{"formula": "Sc₃Ir₂In₃", "sg": "No. 189", "xc": "DFT (PBEsol)", "E_form [eV atom⁻¹]": -0.7}
{"formula": "Pd₅Cu₃", "sg": "No. 65", "xc": "MVS", "electronic density of states near the Fermi level (within about 0.4 eV) [states/eV per atom]": 0.854}